Formula, Symmetry, System, Method, Remark, Result, experiment
ilmenite-type zinc metatitanate, -, -, SOGGA, -, mean atomic volume 10 Å3/atom, -
Zn4S2SeTe, I-42m, -, HSE, -, theoretical minimum vertical band gap 2.305 eV, -
orthorhombic BaCu₂O₃, "Cmmm, orthorhombic", -, HSE, -, density of states within about 0.4 eV of the Fermi energy 0.217 states/eV per atom, -
orthorhombic ordered In₀.₂₅Ga₀.₇₅N, "Pmm2, orthorhombic", -, r²SCAN, without LO-TO splitting, highest-frequency Γ mode without LO–TO splitting 685 cm⁻¹, -
tetragonal GaAl₂P₃, "I-4m2, tetragonal", uniaxial [001] strain of +1.2%, MACE-MPA-0+D3(BJ) (machine-learned potential), -, E_strain 0.652 meV/atom; uniaxial stress (tension positive) 0.881 GPa, -
tetragonal Pb₄CdS₅, "I4/m, tetragonal", -, BLYP, -, heat of formation -0.6 eV/atom, -
monoclinic ordered SrZr₀.₅Ti₀.₅O₃, "C2/m, monoclinic", -, SevenNet-l3i5 (machine-learned potential), -, heat of formation -3.2 eV/atom, -
rhombohedral RbSr₂TlI₆, "R3, rhombohedral", -, r²SCAN, -, mean atomic volume 49 Å3/atom, -
cubic SnS₂ (tin(IV) sulfide), "Fd-3m, cubic", +3.6% [001]/[110] shear strain, r²SCAN, -, total (electronic + ionic) dielectric constant 13, "unstrained SnS2 (P-3m1): static permittivity = 6.2 (along c, infrared reflectivity)"
tetragonal LaPdMnGe₂, "I-4m2, tetragonal", under 5 GPa, r²SCAN, -, net magnetic moment μ 0.8 Bohr magnetons per atom, -
rhombohedral MgCd₂WO₆, "R3, rhombohedral", -, r²SCAN, -, elastic constant C13 85.65 GPa; elastic constant C33 172.1 GPa; elastic constant C44 69.94 GPa; ν (Hill average) 0.286; polycrystalline longitudinal sound velocity 5.558 km s⁻¹; polycrystalline transverse sound velocity 3.043 km s⁻¹, -
monoclinic ordered ZnS₀.₆Te₀.₄, "C2, monoclinic", -, MACE-MPA-0 (machine-learned potential), -, heat of formation -0.6 eV/atom, -
rhombohedral As₂S₂Se, "R-3m, rhombohedral", -, vdW-DF-cx, -, heat of formation -0.2 eV/atom, -
MgZr2Zn, P4mm, -, r²SCAN, -, density of states within about 0.2 eV of the Fermi energy 0.709 states/eV per atom; average electron speed at the Fermi level 3.546 10⁵ m/s; direction-averaged Drude plasma frequency 3.796 eV; basal-plane Drude plasma energy ħω_p 4.310 eV; c-axis Drude plasma frequency 2.463 eV; ρ0λ averaged over transport directions 14.19 10⁻¹⁶ Ω m², -
cubic Ba₂AlBiO₆, "Fm-3m, cubic", -, mBJ, -, theoretical energy band gap 0.7 eV, -
tetragonal WPt₂, "I4/mmm, tetragonal", -, HSE, -, theoretical energy band gap 0.0 eV, -
monoclinic VPt₂Se₄Te₂, "C2/m, monoclinic", -, rev-vdW-DF2, -, density of states within about 0.2 eV of the Fermi energy 0.606 states/eV per atom; spin polarisation of the electronic states near the Fermi level 64.03 %; highest spin moment of any atom 1.558 Bohr magnetons, -
CaO2, Pa-3, -, LDA, without LO-TO splitting, highest-frequency Γ mode without LO–TO splitting 923 cm⁻¹, -
tetragonal NaAgGa₂Te₄, "I-4, tetragonal", ε_biax = -2.25% in the (001) plane, HSEsol, -, lowest ω_opt(Γ) (< 0 if imaginary) 24.83 cm⁻¹, -
cubic TiAg₃Se₄, "P-43m, cubic", -, r²SCAN, -, mean atomic volume 30 Å3/atom, -
hexagonal CsKPdGe₂, "P-6m2, hexagonal", ε_biax = +2% in the (10-10) plane, LDA, -, E_strain 8.035 meV/atom; average of the two in-plane principal stresses (tension taken as positive) 1.678 GPa, -
tetragonal Y₄Fe₄BC₃, "I4mm, tetragonal", -, PET-OMat-S (machine-learned potential), -, arithmetic mean of the Voigt and Reuss shear moduli 69.61 GPa; Hill-averaged Young's modulus 166.7 GPa; maximum zone-centre phonon frequency ω_max of the modelled cell 567.0 cm⁻¹; mixing enthalpy with respect to P4/nmm YFeB and P4/nmm YFeC -0.031 meV/atom; ν (Hill average) 0.197; polycrystalline longitudinal sound velocity 5.695 km s⁻¹, -
tetragonal Ta₂AgAl, "I4/mmm, tetragonal", -, SOGGA, -, heat of formation 0.0 eV/atom, -
orthorhombic CaPb₄S₅, "Immm, orthorhombic", -, PET-OMAD-S (machine-learned potential), -, heat of formation -0.9 eV/atom, -